First-principles data

Calculations on alpha-Ti(HPO4)2·H2O with r2SCAN+rVV10 yield a b-axis hole effective mass of 3.4 m_e and a hole eff. mass (3° from a) of 32 m_e. With r2SCAN, we obtain for Mg2Ga4Ge (I4/mmm) a ρλ product along the least favorable axis of 42.4 ×10⁻¹⁶ Ω m².